DFT results

AlSiP (P3m1) | r2SCAN with spin–orbit coupling | Seebeck coefficient S (undoped, DOS scattering, 600 K): -412 μV/K | Seebeck coefficient S (undoped, DOS scattering, 900 K): -292 μV/K
Sr₄Sn₄O₁₁ (strontium tin oxide) (P1) | r2SCAN with spin–orbit coupling | Seebeck coefficient S (undoped, DOS scattering, 900 K): 285 μV/K